1. TaS2 (space group R-3m), point defect Pt_Ta, substituted fraction x = 1/8: r2SCAN+rVV10 lattice parameter a 3.382 Å, unit-cell edge length c 35.94 Å, average distance from the dopant site to its 6 nearest neighbors 2.460 Å, relative change in volume per atom 0.146 %
2. La2TiRh4Si3 (space group C222), point defect As_Si (4-fold site), substituted fraction x = 1/9: r2SCAN meta-GGA lattice parameter a 5.888 Å, cell length b 5.886 Å, unit-cell edge length c 10.36 Å, average distance from the dopant site to its 4 nearest neighbors 2.565 Å, relative change in volume per atom 0.300 %